Computed values

* orthorhombic Bi₃AlGa₂ (Pmm2), at the lattice parameters of Ga₂AlSb₃: DFT (PBEsol) theoretical Eg 0.00 eV
* tetragonal GaHg₂AgTe₄ (I4̄2m), -1.2% equibiaxial strain in (001): HSEsol theoretical Eg 0.59 eV
* AlBN2 (Pmc21), -1.2% biaxial strain in the (100) plane: RS-DDH theoretical Eg 6.19 eV
* monoclinic ordered MoSSe₀.₅Te₀.₅ (Cm), -2% equibiaxial strain in (100): DFT (LDA) theoretical Eg 0.66 eV
* monoclinic GaInSe₂Te (Cm), -1.5% equibiaxial strain in (001): rSCAN theoretical Eg 0.00 eV
* triclinic HgAgNaGeSSe₃ (P1), -1% equibiaxial strain in (010): r2SCAN+D3(BJ) theoretical Eg 0.63 eV
* monoclinic Pt₂ZrSe₅Te (Cm): GW (G₀W₀@r2SCAN) theoretical Eg 1.11 eV
* orthorhombic GaInAg (Ima2), at the lattice parameters of AgInSn: hybrid DFT (HSE06) theoretical Eg 0.00 eV
* rhombohedral SnScSbTe₄ (R3m), uniaxial [0001] strain of +2%, laterally clamped: HSEsol theoretical Eg 0.70 eV
* MgAuCuSn (F-43m): rev-vdW-DF2 theoretical Eg 0.00 eV
* rhombohedral Li₆KAsO₆ (R3̄m): AM05 theoretical Eg 2.44 eV
* orthorhombic Al₆PSb₅ (Pmm2): DFT (PBEsol) theoretical Eg 0.58 eV